## bare α-Al2O3(0001), surface O atom (bonded to Al, and to Si of the adsorbate; 2.1 Å above the adsorbate-free surface's top heavy atom) beside reacted SiI4 (split into I3Si (on Al and O) and I (on Al)), coverage 0.73 per nm²
r²SCAN on r²SCAN+rVV10 geometries results
remark: other products may be lower
Bader effective charge of oxygen in the ground state: -1.57 e
Bader charge of O with the core hole (hole charge included): -0.90 e

## indium gallium zinc oxide (InGaZnO4) (space group P2/m), pair made of F substituting for O and Mg substituting for Zn, q = +1 defect on the O lattice site having 1 Zn at d = 1.98 Å and 3 In at d = 2.15–2.17 Å, Ga/Zn row-ordered cell
r2SCAN meta-GGA results
mean Bader charge on 2 O atoms at 3.7 Å from the defect centre: -1.29 e
mean Bader charge on 2 Ga atoms at 3.9 Å from the defect centre: 1.92 e
QTAIM charge of a single Zn atom 3.9 Å away from the defect centre: 1.32 e